When AlSnIr2Zr2 in P-6m2, no. 187 is calculated with PET-OMAD-S (machine-learned potential), the C44 is 26.00 GPa, the Poisson's ratio (Hill) is 0.393, the longitudinal wave speed c_L in a polycrystal is 4.328 km/s, the isotropic aggregate V_S is 1.820 km/s and the θ_D from elastic constants is 236.4 K.

When InCuBr4 in C2/m, no. 12 is calculated with r2SCAN+D3(BJ), the calculated band-gap energy is 0.71 eV.